First-principles data

GeS2 (space group P63mc) by rVV10 => frequency of the lowest Γ-point optical mode (negative values denote imaginary frequencies) 30.94 cm^-1
ordered RhBiSe0.75S0.25 (space group No. 146), under uniaxial strain of +0.8% in the [11-20] direction by DFT (PBEsol) => frequency of the lowest Γ-point optical mode (negative values denote imaginary frequencies) 75.11 cm^-1
K2GeClBr3 (space group No. 71), in the unit cell of Rb2GeClBr3 by r2SCAN meta-GGA => frequency of the lowest Γ-point optical mode (negative values denote imaginary frequencies) -130.0 cm^-1
L21 TiCo2Al, (001) plane strained biaxially by +3.6% by SevenNet-0 (machine-learned potential) => frequency of the lowest Γ-point optical mode (negative values denote imaginary frequencies) 96.11 cm^-1
ordered NaSn0.5Ge0.5I3 (space group No. 146) by HSE06 hybrid DFT (remark: doubtful: this method may have relaxed the cell to another structure than the given one) => frequency of the lowest Γ-point optical mode (negative values denote imaginary frequencies) 22.76 cm^-1
Cd5Hg2S6Se (space group No. 44) by DFT (PBEsol) => frequency of the lowest Γ-point optical mode (negative values denote imaginary frequencies) 20.62 cm^-1
Cd3HgTe4 (space group R3m), at 2 GPa by DFT (PBEsol) => frequency of the lowest Γ-point optical mode (negative values denote imaginary frequencies) 17.59 cm^-1
MgYScPt2 (space group No. 119), (001) plane strained biaxially by +1% by DFT (PBEsol) => frequency of the lowest Γ-point optical mode (negative values denote imaginary frequencies) 63.01 cm^-1